Calculated properties

InGa2Te4 (space group I-42m), (101) surface, 16.3 Å film / vdW-DF3-opt1 (remark: doubtful: it includes the strain energy of another functional's geometry) / specific surface energy: 0.36 J/m2
(101) Zn2AgHf2 surface (space group P4/mbm), film 10.2 angstroms in thickness / DFT-PBEsol / specific surface energy: 2.01 J/m2
(10-10) AgIr2Mg6 surface (space group P-3m1), film 7.9 angstroms in thickness / DFT-HSE06 (remark: doubtful: it includes the strain energy of another functional's geometry) / specific surface energy: 1.36 J/m2
(111) ReRb2Cl6 surface (space group Fm-3m), film 23.0 angstroms in thickness / DFT-r2SCAN (remark: not the ground state) / specific surface energy: 0.09 J/m2